First-principles data

Compound	Case	Theory	Remark	Result
product complex (PC) for the ligand exchange RhF₆(g) + AlCl₃(g) → RhClF₅(g) + AlCl₂F(g)	quartet	PW6B95-D3(BJ)//ωB97X-D3(BJ)	not checked against measurements	H − H(separated reactants) at 298 K -284.2 kJ/mol
3C-SiC (space group F-43m) doped with 3.0×10²¹ cm⁻³ Ge occupying 6.25% of the C sites	periodic array of neutral dopants, at the undoped r2SCAN lattice, no spin-orbit coupling	TASK on r2SCAN geometries	not checked against measurements	doping-induced shift of the lowest sublevel of the split valence band edge -0.698 eV; lowest-sublevel spectral weight of the split valence band edge Ev 40 %; doping-induced shift of the second-lowest sublevel of the split valence band edge 0.721 eV; spectral weight of the second-lowest sublevel of the split valence band edge 56 %
P42/nmc-phase HfO₂ whose cation sites are 3.12% Ba and whose O sites are 1.56% vacant, the vacancies compensating the dopant	stress-free, one quasi-random Hf31BaO63 cell	PBEsol	the same calculation in r2SCAN+rVV10 missed its lab check; the tetragonal cell is distorted, and is tetragonal only on average	mean strain-clamped static permittivity, electronic plus ionic 36.1; lowest principal static κ at fixed strain 28.3; intermediate principal component of the static permittivity tensor (clamped) 33.5; greatest principal value of the static relative permittivity tensor at zero strain change 46.4
a single Ta adatom on Ti(0001)	-	PBEsol	the same calculation in r2SCAN+rVV10 missed its lab check on metal adatoms; the program warned about an electronic state	adatom adsorption energy, E_ads = E(slab+atom) − E(slab) − E(atom) -6.865 eV
an O vacancy with added 2 H near the interface of amorphous HfO2 on amorphous In3GaZn2O8	6.4 Å into the amorphous In3GaZn2O8 from interface 1	HSE06	one site in one model; a lower structure may be missing; the passivant doesn't stay bonded at the defect; not checked against measurements	passivation reaction energy at the midgap Fermi level of amorphous In₃GaZn₂O₈, chemical potential set by H₂ molecules (negative if exothermic) -2.77 eV
bare W(110) against amorphous Si₃N₄ having 4.3 NH₂ and 4.3 NH sites per nm²	initial uptake of HfCl4 after the inhibitor CF3COOH (100 Pa; a full layer wherever it stays), precursor at 10 Pa	transition-state theory on r2SCAN+rVV10 (no better than guessing on published processes)	this method missed its lab check on sticking probabilities; first steps on ideal surfaces, not a film's selectivity; one patch of a glass that a learned potential made; the limits are for a further step that takes 1 s or no time; the slab has a lower form; this approach missed its lab check on selectivity; uptake on Si3N4 is rough; uptake on W(110) is rough	lower estimate of log10 of the relative uptake rate, W(110) vs. Si₃N₄, at T = 350 °C 4.3; upper limit of log10 of the uptake rate on W(110) over that on Si₃N₄ at 350 °C 7.9
gaseous ScCl2(OEt)	name: dichloro(ethoxo)scandium	B2GP-PLYP-D3(BJ)//ωB97X-D3(BJ)	not checked against measurements	vertical IE 10.83 eV; adiabatic ionization energy 10.01 eV; vertical electron affinity 0.89 eV; EA_ad 1.12 eV; anion vertical electron detachment energy (VEDE) 1.36 eV
bare Cu(111)	one impact of a neutral 35 eV Ar atom, incident along the normal, on a line that passes 0.71 Å from Cu at the top and 1.90 Å from Cu at the top, slab at 0 K, depths below the host's highest atom, negative above it	r2SCAN molecular dynamics	one trajectory, not a mean	kinetic energy (KE) of the bombarding particle after 1 fs 35.02 eV; kinetic energy (KE) of the bombarding particle after 6 fs 34.98 eV; kinetic energy (KE) of the bombarding particle after 11 fs 34.75 eV; kinetic energy (KE) of the bombarding particle after 16 fs 33.53 eV; kinetic energy (KE) of the bombarding particle after 21.3 fs 25.00 eV; kinetic energy (KE) of the bombarding particle after 25.2 fs 10.58 eV
amorphous In-Ga-Zn oxide (In:Ga:Zn = 3:1:2)	O atom (bonded to 1 In, 1 Ga and 2 Zn at 1.97 to 2.17 Å), defect-free, quenched sample 2	HSE06 on r2SCAN geometries	such values missed their lab check; a learned potential made the glass	electric quadrupole coupling constant C_Q of the O-17 nucleus -3.20 MHz
perovskite SrTiO₃:Ca (4 Ca_Sr per 8 f.u.)	one quasi-random cell, (001) film at +1% biaxial strain, space group Pm	r2SCAN+rVV10	not checked against measurements; for one orientation of the dopants	average Sr–ligand bond length 2.686 Å; d_min of Sr bonds 2.471 Å; effective CN of Sr atoms 10.3; maximum Sr displacement from the ideal position 0.12 Å; average Ca–ligand bond length 2.511 Å; d_min of Ca bonds 2.373 Å
amorphous sp²-bonded BN	one Ar atom, at one cell's lowest site, centred 2.85 Å from the nearest atom of the undisturbed glass, closest contact Ar to B 3.09 Å	rev-vdW-DF2 on r2SCAN+rVV10 geometries	not checked against measurements; the glass is a bond-switching model; bonds of the glass change; counted from a lower form of the glass	incorporation energy relative to the isolated gas species (negative if bound) -0.17 eV
C₂H₂(ad) → CHC(ad) + H(ad) on Al/Ni-terminated NiAl(110) precovered with 12.8 × 10¹⁴ Al atoms/cm²	0.94 nm² cell	r2SCAN+rVV10//rev-vdW-DF2	not checked against measurements; an adsorbed state may be short-lived	ΔE_rxn (species adsorbed separately) 0.97 eV
clean (100) surface of TiN	reaction InMe3 → InMe2* + Me* (InMe3 = trimethylindium), 1.16 nm² cell, gas at 10 Pa	transition-state theory on r2SCAN+rVV10	this method missed its lab check on sticking probabilities; a structure isn't fully relaxed	Arrhenius activation energy of the reaction from the adsorbed state at 250 °C 0.61 eV; log₁₀ of the Arrhenius prefactor for the surface reaction starting from the adsorbed state, in s⁻¹, at 250 °C 13.0; log10 of the rate constant from the adsorbed state in s⁻¹ at 250 °C 7.1; log10 of the backward rate constant (s⁻¹) at 250 °C 9.1; log10 of the one-way (forward) rate per site in s⁻¹ at 250 °C, with no reverse reaction 4.3
Sr-substituted polar orthorhombic HfO₂ with Sr on 3.12% of cation sites and 1.56% of the O sites vacant to compensate it	(111) film at +2% biaxial strain, one quasi-random Hf31SrO63 cell, uniform polarization reversal with oxygen crossing the cation planes, through Pbcm	LDA	not checked against measurements	polarization reversal barrier 166.2 meV per formula unit; end-point energy difference of the switching path (final minus initial) at fixed dopant arrangement -0.3 meV per formula unit; spontaneous polarisation along c, taken as half the switched charge 68.5 μC/cm²
ε-Au₃In	averaged over orientations, single crystal with fully diffuse surfaces, with the a axis shorter than b	RPBE + a Boltzmann size-effect model	not checked against measurements; its bulk resistivity comes from a calculation that missed its lab check	electrical resistivity at T = 295 K for a square cross-section interconnect line with 5 nm width 33.1 micro-ohm cm; electrical resistivity at T = 295 K for a square cross-section interconnect line with 10 nm width 23.2 micro-ohm cm; electrical resistivity at T = 295 K for a square cross-section interconnect line with 20 nm width 18.2 micro-ohm cm; electrical resistivity at T = 295 K for a square cross-section interconnect line with 50 nm width 15.4 micro-ohm cm
bare Mo(110) surface	reaction Mo(CO)6 → Mo(CO)5* + CO* at a full inhibitor layer of hexafluoroacetylacetone (enol) (bound by Hhfac → C5HO2F6* + ½ H2; 2.6 per nm²), 1.54 nm² cell	optB88-vdW//r2SCAN+rVV10	not checked against measurements; the inhibitors move aside, over an unknown barrier	reaction energy with the products still adsorbed, referenced to the separated reactants 1.65 eV